PtPdGeSi (P21/m), +1% biaxial strain in the (100) plane / r2SCAN / calculated energy gap 0.0 eV
WReSe4 (P-6m2) / SCAN / net magnetization 0.2 μ_B/atom
SbGa2AlN4 (P-42m) / PBEsol / density ρ 5.595 g/cc / ⟨dNN⟩ 1.978 Å / a 4.691 Å / cell length c 4.644 Å / mean distance d_avg of the 4 nearest atoms from the Sb site 2.210 Å
MgZn4O5 (R-3m) / MACE-MPA-0 (machine-learned potential) / lowest optical-branch frequency at the BZ center (negative for an imaginary mode) 75.29 cm^-1